Within rev-vdW-DF2 on r²SCAN+rVV10 geometries, one triplet O2 molecule in glassy GeS2 (remark: not checked against measurements; a learned potential made the glass; the search can miss sites where the gas takes an electron or reacts) is found to have a ΔE_sol (free gas → lowest-energy site, negative if exothermic, median over 5 cells) of -0.22 eV.